First-principles data

When Zn$_{3}$CoN [#123] (+1% uniaxial strain along [001]) is calculated with r²SCAN, the volume is 12.5 Å³/atom. When SnGe$_{7}$Si$_{4}$ [#1] (+1.6% biaxial strain in the (001) plane) is calculated with r²SCAN, the lowest optical phonon at the zone centre (negative if imaginary) is 67.97 cm⁻¹. When PCl3 [P63] is calculated with PET-MAD-S 1.6+D3(BJ) (machine-learned potential), the bulk modulus is 7 GPa. When BaLaScHfO$_{6}$ [#146] is calculated with r2SCAN0, the calculated band gap is 7.01 eV. We ran PBEsol on Sc2AlN3 [C2/m] (remark: doubtful) and found that its mean electronic relative permittivity is 9.661 and its long-wavelength refractive index (mean over directions) is 3.108. When V$_{5}$Os [#65] is calculated with HSE06 (remark: without LO-TO splitting), the highest zone-center phonon is 329 cm-1. We ran LDA on SbScSe$_{2}$Te [#8] and found that its calculated band gap is 0.57 eV. We ran r2SCAN+SOC on Y2Al2Se [R-3m] (on the lattice of Y2Ga2Se) and found that its density of states within about 0.2 eV of the Fermi level is 0.300 states/eV per atom.